| Crystal | Space group | Case | Method | Remark | net spin moment [μB/atom] |
|---|---|---|---|---|---|
| FePd2Cu | P4/mmm | +1.5% uniaxial strain along [001], other dimensions held | hybrid DFT (HSE06) | doubtful: the cells may be in different spin or electronic states, so their differences needn't come from the stated change | 0.96 |
| Hf8CoRhZn2 | I4/mmm | - | r²SCAN+rVV10 | - | 0.08 |
| ErKS<sub>2</sub> | R-3m | - | DFT (r2SCAN) | not the ground state | 0.75 |
| monoclinic wolframite-type cupric tungstate | - | +3% biaxial strain parallel to (010) | LDA+SOC | not the ground state | 0.14 |
| C<sub>2</sub>FeN<sub>2</sub>S<sub>2</sub> | C2/m | uniaxial strain ∥ [100]: +0.75% | DFT (LDA) | not the ground state | 0.57 |
| Au<sub>3</sub>Cr | Pm-3m | - | DFT (r2SCAN) | - | 1.15 |
| F<sub>6</sub>InSbV | P3 | +1% biaxial strain parallel to (0001) | rVV10 | - | 0.33 |
| CrHf<sub>4</sub>W | P4/mmm | - | DFT (r2SCAN) | - | 0.43 |
| Ca<sub>3</sub>Ni<sub>2</sub>O<sub>5</sub> | Immm | - | DFT (r2SCAN) | - | 0.00 |
| F<sub>6</sub>In<sub>2</sub>MnZn | Fm-3m | -1% biaxial strain parallel to (110) | r²SCAN+rVV10 | - | 0.50 |
| CeHS | P6<sub>3</sub>/mmc | keeping the CeSeH lattice | DFT (LDA) | - | 0.33 |
| GeCu2O4 | Fddd | -1% biaxial strain in the (110) plane | r²SCAN+D3(BJ)-ATM | - | 0.00 |